DFT-r2SCAN run on α-quartz SiO2 in P3_221, boron interstitial, charge state -1, C1 symmetry finished: bond length r(B–O) in the defect centre = 1.314 angstrom, net spin magnetic moment = 0 μ_B
RPBE at r²SCAN's lattice run on wurtzite BeO in P6_3mc, complex formed by a missing beryllium atom and a boron-for-beryllium substitution, charge state +1, C1 symmetry finished: length of the shortest B–O bond at the defect center = 1.431 angstrom